According to SevenNet-l3i5 (machine-learned potential), hexagonal intermetallic PtPd15 (space group P-6m2, #187) has an atomic volume of 15.5 Å^3/atom.
At the BLYP level, orthorhombic hafnium cobalt silicide HfCoSi (space group Pnma, #62) (biaxial ε_∥ = +1.2%, (001) plane) shows a theoretical E_g of 0.00 eV.
At the HSE06 level, trigonal Ca3SeTe2 (space group P-3m1, #164) (constrained to the Ca3STe2 lattice) shows a theoretical smallest direct gap of 3.295 eV, a hole eff. mass (directional harmonic avg.) of 0.347 mₑ, a G_VRH of 30.62 GPa, a VRH Young's modulus of 76.26 GPa, an elastic stiffness constant C11 of 87.94 GPa and an elastic stiffness constant C12 of 26.90 GPa.
At the HSE06 level, CdZnPbO4 (space group P2/m) shows a strong-absorption onset (α = 10 μm⁻¹) of 2.836 eV, a reflectivity at 589 nm of 17.61 %, a n(589 nm) of 2.443, a k at 589 nm of 0.081, a n(193 nm) of 2.158 and a k at 193 nm of 0.735.
According to r2SCAN, monoclinic aluminum gallium oxide AlGaO3 (space group C2/c, #15) has a m_e* of 0.35 mₑ.
According to MACE-MPA-0 (machine-learned potential), monoclinic GeCu2O4 (space group C2/c, #15) (biaxial ε_∥ = -1%, (110) plane) (remark: doubtful: it relaxed to a cell whose proportions differ from the given one's by over 8%) has a strain energy of 0.834 meV per atom and a mean in-plane stress σ_∥ (positive = tensile) of -1.097 GPa.
At the PBEsol level, rhombohedral yttrium scandium nitride YSc4N5 (space group R-3m, #166) (uniaxially strained by -2% along [1-100]) shows an atomic volume of 11.7 Å^3/atom.
At the r²SCAN+rVV10 level, Zr3Ti3CoSeS (space group P-6) shows a theoretical E_g of 0.00 eV.